Simulation summary

[AM05] monoclinic AlGa2In3P6 [#8]: computed largest energy gap near the Fermi level = 0.830 eV, computed highest occupied to lowest unoccupied eigenvalue gap = 0.830 eV
[DFT-PBEsol] (110) cubic PbCdPt surface [#216], t_film = 4.6 Å: surface formation energy = 0.80 J m⁻²